Computed values

amorphous In-Ga mixed oxide with a molar In-to-Ga ratio of 3:1, Ga atom (with a share of the trapped electrons; neighbours O at 1.86, 1.88 and 1.89 Å; nearest metal In at 2.74 Å; 1.31 Å from the defect) at an O vacancy with one H 3.6 Å away (charge -1; as H on metal; the missing O was bonded to 3 In and 1 Ga; the metals nearest to the vacant site are Ga at 1.3 Å, In at 1.7 Å, In at 2.6 Å, In at 2.6 Å and In at 3.7 Å)
functional: LAK on r2SCAN geometries
remark: such values missed their lab check; a learned potential made the glass; metals trap two of the electrons, and in HSE06 such forms are almost never as stable as charge +1
⁷¹Ga quadrupolar coupling constant C_Q: 36.2 MHz
electric-field-gradient (EFG) asymmetry η: 0.27

amorphous InGaZnO_x (In/Ga/Zn molar ratio 1/4/1), Ga atom (bonded to 4 O; 3.25 Å from the defect) at an O vacancy holding one H (charge -1; as H on metal; the missing O was bonded to 1 In and 2 Ga; nearest metals In at 1.7 Å, Ga at 1.9 Å, Ga at 1.9 Å, Ga at 3.2 Å and Ga at 3.6 Å)
functional: LAK on r2SCAN geometries
remark: such values missed their lab check; a learned potential made the glass; metals trap two of the electrons, and in HSE06 such forms are almost never as stable as charge +1
⁷¹Ga quadrupolar coupling constant C_Q: 11.8 MHz

amorphous Ga-Zn mixed oxide with a molar Ga-to-Zn ratio of 1:1, Ga atom (bonded to 4 O; 2.66 Å from the defect) at interstitial H (charge +1; as a hydroxyl; nearest metals Ga at 2.3 Å, Zn at 2.4 Å, Zn at 2.5 Å, Ga at 2.7 Å and Ga at 2.8 Å)
functional: HSE06 on r2SCAN geometries
remark: such values missed their lab check; a learned potential made the glass
⁷¹Ga quadrupolar coupling constant C_Q: -13.8 MHz

amorphous Ga-Zn oxide (Ga:Zn = 2:1), Ga atom (bonded to 5 O; 3.87 Å from the defect) at an O vacancy with one H 3.0 Å away (charge -1; as H on metal; the missing O was bonded to 2 Ga and 2 Zn; the metals nearest to the vacant site are Ga at 1.1 Å, Ga at 1.7 Å, Zn at 2.5 Å, Ga at 3.2 Å and Zn at 3.4 Å)
functional: HSE06 on r2SCAN geometries
remark: such values missed their lab check; a learned potential made the glass; metals trap two of the electrons; includes a lasting rearrangement of the glass; the sign means little, as η is near 1
⁷¹Ga quadrupolar coupling constant C_Q: 4.9 MHz

amorphous form of Ga$_2$O$_3$, Ga atom (bonded to 5 O at 1.85 to 2.04 Å), defect-free, melt-quenched sample 6
functional: DFT-r2SCAN
remark: such values missed their lab check; a learned potential made the glass; the sign means little, as η is near 1
⁷¹Ga quadrupolar coupling constant C_Q: -31.2 MHz
electric-field-gradient (EFG) asymmetry η: 0.92

amorphous Ga-Zn mixed oxide with a molar Ga-to-Zn ratio of 5:1, Ga atom (bonded to 4 O; to 6 O without the defect; 2.53 Å from the defect) at interstitial H (charge -1; as a hydroxyl; nearest metals Ga at 2.5 Å, Ga at 2.5 Å, Ga at 2.5 Å, Zn at 2.6 Å and Ga at 3.2 Å)
functional: DFT-r2SCAN
remark: such values missed their lab check; a learned potential made the glass; metals trap two of the electrons
⁷¹Ga quadrupolar coupling constant C_Q: 24.6 MHz
electric-field-gradient (EFG) asymmetry η: 0.84

amorphous InGaZnO_x (In/Ga/Zn molar ratio 4/1/1), Ga atom (bonded to 5 O; 3.24 Å from the defect) at an O vacancy (charge 0; the missing O was bonded to 3 In and 1 Zn; nearest metals In at 1.9 Å, In at 2.2 Å, Zn at 2.5 Å, In at 2.6 Å and Ga at 3.2 Å)
functional: LAK on r2SCAN geometries
remark: such values missed their lab check; a learned potential made the glass
⁷¹Ga quadrupolar coupling constant C_Q: -17.2 MHz

amorphous In-Ga mixed oxide with a molar In-to-Ga ratio of 1:5, Ga atom (bonded to 4 O; 3.90 Å from the defect) at interstitial H (charge -1; as H on metal; nearest metals Ga at 1.6 Å, Ga at 2.3 Å, Ga at 2.4 Å, Ga at 2.8 Å and Ga at 3.0 Å)
functional: HSE06 on r2SCAN geometries
remark: such values missed their lab check; a learned potential made the glass; usually not the lowest form at this charge
⁷¹Ga quadrupolar coupling constant C_Q: -8.7 MHz

amorphous InGaZnO_x (In/Ga/Zn molar ratio 1/3/6), Ga atom (bonded to 6 O; to 5 O without the defect; 2.68 Å from the defect) at interstitial H (charge -1; as a hydroxyl; nearest metals Zn at 2.5 Å, Ga at 2.5 Å, Zn at 2.5 Å, Ga at 2.7 Å and Zn at 3.0 Å)
functional: HSE06 on r2SCAN geometries
remark: such values missed their lab check; a learned potential made the glass; metals trap two of the electrons, and in HSE06 such forms are almost never as stable as charge +1; includes a lasting rearrangement of the glass
⁷¹Ga quadrupolar coupling constant C_Q: -16.5 MHz

amorphous InGaZnO_x (In/Ga/Zn molar ratio 2/1/3), Ga atom (with a share of the trapped electrons; neighbours O at 1.83, 1.94 and 1.98 Å; nearest metal In at 2.72 Å; 3.02 Å from the defect) at an O vacancy (charge 0; the missing O was bonded to 2 In, 1 Ga and 1 Zn; nearest metals In at 2.3 Å, In at 2.4 Å, Zn at 2.5 Å, Ga at 3.0 Å and Zn at 3.2 Å)
functional: LAK on r2SCAN geometries
remark: such values missed their lab check; a learned potential made the glass
⁷¹Ga quadrupolar coupling constant C_Q: 26.1 MHz
electric-field-gradient (EFG) asymmetry η: 0.78

amorphous InGaZnO_x (In/Ga/Zn molar ratio 1/2/1), Ga atom (bonded to 4 O; 3.75 Å from the defect) at an O vacancy (charge 0; the missing O was bonded to 1 In and 2 Ga; nearest metals Ga at 1.6 Å, In at 1.9 Å, Ga at 2.4 Å, Zn at 2.8 Å and In at 3.6 Å)
functional: HSE06 on r2SCAN geometries
remark: such values missed their lab check; a learned potential made the glass
⁷¹Ga quadrupolar coupling constant C_Q: 18.6 MHz

amorphous In-Ga mixed oxide with a molar In-to-Ga ratio of 1:1, Ga atom (neighbours O at 1.85, 1.88, 1.94 and 1.95 Å; H at 1.77 Å; nearest metal Ga at 2.93 Å; 1.77 Å from the defect) at interstitial H (charge -1; as H on metal; nearest metals Ga at 1.8 Å, In at 2.1 Å, In at 2.3 Å, In at 3.0 Å and Ga at 3.3 Å)
functional: DFT-r2SCAN
remark: such values missed their lab check; a learned potential made the glass; usually not the lowest form at this charge
⁷¹Ga quadrupolar coupling constant C_Q: 18.5 MHz
electric-field-gradient (EFG) asymmetry η: 0.69

amorphous In-Ga mixed oxide with a molar In-to-Ga ratio of 1:2, Ga atom (bonded to 4 O; 3.89 Å from the defect) at interstitial H (charge -1; as a hydroxyl; nearest metals Ga at 2.4 Å, Ga at 2.4 Å, Ga at 2.5 Å, In at 2.6 Å and Ga at 3.1 Å)
functional: DFT-r2SCAN
remark: such values missed their lab check; a learned potential made the glass; metals trap two of the electrons, and in HSE06 such forms are almost never as stable as charge +1; includes a lasting rearrangement of the glass
⁷¹Ga quadrupolar coupling constant C_Q: -11.0 MHz
electric-field-gradient (EFG) asymmetry η: 0.74

amorphous Ga-Zn mixed oxide with a molar Ga-to-Zn ratio of 1:5, Ga atom (neighbours O at 1.79, 1.86 and 1.90 Å; H at 1.59 Å; nearest metal Zn at 3.00 Å; 1.59 Å from the defect) at an O vacancy holding one H (charge -1; as H on metal; the missing O was bonded to 1 Ga and 3 Zn; nearest metals Ga at 1.7 Å, Zn at 1.8 Å, Zn at 2.3 Å, Zn at 2.6 Å and Zn at 3.1 Å)
functional: HSE06 on r2SCAN geometries
remark: such values missed their lab check; a learned potential made the glass; it may ionize in a larger cell; metals trap two of the electrons, and in HSE06 such forms are almost never as stable as charge +1
⁷¹Ga quadrupolar coupling constant C_Q: -20.6 MHz
electric-field-gradient (EFG) asymmetry η: 0.62

amorphous InGaZnO4 of low density (4.75 g/cm³), Ga atom (bonded to 4 O; 3.88 Å from the defect) at an O vacancy with one H 4.1 Å away (charge +1; as H on metal; the missing O was bonded to 2 Ga and 1 Zn; the metals nearest to the vacant site are Zn at 2.0 Å, Ga at 2.5 Å, Ga at 3.3 Å, In at 3.6 Å and In at 3.7 Å)
functional: DFT-r2SCAN
remark: such values missed their lab check; a learned potential made the glass; includes a lasting rearrangement of the glass; the sign means little, as η is near 1
⁷¹Ga quadrupolar coupling constant C_Q: 21.2 MHz
electric-field-gradient (EFG) asymmetry η: 0.98

amorphous InGaZnO_x (In/Ga/Zn molar ratio 2/3/1), Ga atom (bonded to 4 O; 3.48 Å from the defect) at an O vacancy (charge 0; the missing O was bonded to 1 In and 2 Ga; nearest metals Ga at 1.6 Å, Ga at 1.6 Å, In at 2.3 Å, Ga at 3.5 Å and Ga at 3.8 Å)
functional: HSE06 on r2SCAN geometries
remark: such values missed their lab check; a learned potential made the glass
⁷¹Ga quadrupolar coupling constant C_Q: 9.8 MHz

amorphous InGaZnO_x (In/Ga/Zn molar ratio 3/2/1), Ga atom (bonded to 4 O; 3.39 Å from the defect) at an O vacancy (charge 0; the missing O was bonded to 1 Ga and 3 Zn; nearest metals Zn at 1.6 Å, Ga at 1.7 Å, Zn at 2.3 Å, Zn at 2.5 Å and In at 3.2 Å)
functional: LAK on r2SCAN geometries
remark: such values missed their lab check; a learned potential made the glass
⁷¹Ga quadrupolar coupling constant C_Q: 19.7 MHz

amorphous Ga-Zn oxide (Ga:Zn = 1:2), Ga atom (bonded to 4 O at 1.80 to 1.91 Å), defect-free, quenched sample 6
functional: DFT-r2SCAN
remark: such values missed their lab check; a learned potential made the glass; the sign means little, as η is near 1
⁷¹Ga quadrupolar coupling constant C_Q: -16.0 MHz
electric-field-gradient (EFG) asymmetry η: 0.92

amorphous In-Ga mixed oxide with a molar In-to-Ga ratio of 2:1, Ga atom (bonded to 5 O at 1.89 to 1.98 Å), defect-free, melt-quenched sample 8
functional: HSE06 on r2SCAN geometries
remark: such values missed their lab check; a learned potential made the glass
⁷¹Ga quadrupolar coupling constant C_Q: -10.9 MHz

amorphous In-Ga-Zn oxide (In:Ga:Zn = 2:1:1), Ga atom (neighbours O at 1.95, 1.96, 1.97, 2.11 and 2.13 Å; H at 1.61 Å; nearest metal Zn at 2.77 Å; 1.61 Å from the defect) at interstitial H (charge -1; as H on metal; nearest metals Ga at 1.6 Å, In at 2.6 Å, Ga at 2.7 Å, Zn at 2.7 Å and Ga at 2.8 Å)
functional: HSE06 on r2SCAN geometries
remark: such values missed their lab check; a learned potential made the glass; usually not the lowest form at this charge
⁷¹Ga quadrupolar coupling constant C_Q: -26.6 MHz
electric-field-gradient (EFG) asymmetry η: 0.25